{"formula": "fluorinated (001)-oriented m-HfO₂ slab with 7.6 bridge-bonded F atoms per nm²", "case": "surface Hf atom (bonded to 4 O and 2 F, and to O of the adsorbate; 1.1 Å below the adsorbate-free surface's top heavy atom) beside adsorbed atomic O, surface concentration Γ = 0.95 nm⁻²", "xc": "r2SCAN ΔSCF on r2SCAN+rVV10 geometries", "remark": "its lab check passed, but had no case like this; one of several forms of this termination; the surface is metastable, as it has a lower form; less sure for a transition metal in a compound", "Hf 4f7/2 chemical shift referenced to the substrate's own Hf 4f7/2 line [eV]": 0.50, "initial-state contribution to the Hf 4f7/2 core-level shift relative to the substrate peak [eV]": 0.15, "final-state contribution to the Hf 4f7/2 core-level shift relative to the substrate peak [eV]": 0.35}